First-principles data

At the r²SCAN level, the (10-10) surface of Mg3Y2Au4 in P-3m1 (16.4 Å film) (remark: doubtful: the cells may differ in a second way, such as a distortion that only some of them made, so their differences needn't come from the stated change) shows a surface energy of 1.03 J/m2.

At the HSE level, Al3 Ge2 Pt1 Y3 (10-10) in P-62m, hexagonal (6.0 Å slab) (remark: doubtful: it includes the strain energy of another functional's geometry) shows a surface energy of 1.19 J/m2.

At the r²SCAN level, Ag4 Ge2 Sr1 (100) in Cmmm, orthorhombic (6.6 Å slab) shows a surface energy of 0.99 J/m2.

At the HISS level, the (101) surface of Nb2Ni in I4/mcm (11.4 Å film) (remark: doubtful: it includes the strain energy of another functional's geometry) shows a surface energy of 2.82 J/m2.

At the GGA-PBEsol level, Ba2 Cl1 In1 O3 (100) in P4/nmm, tetragonal (8.4 Å slab) shows a surface energy of 0.69 J/m2.

According to r²SCAN, the (010) surface of BiIn3Se6 in P21/m (4.1 Å film) has a surface energy of 0.22 J/m2.

At the HSE level, As2 In1 K2 Li1 (110) in Cmce, orthorhombic (9.9 Å slab) shows a surface energy of 0.46 J/m2.

According to WC, the (0001) surface of Ru in R-3m (17.1 Å film) (remark: doubtful: it includes the strain energy of another functional's geometry) has a surface energy of 2.82 J/m2.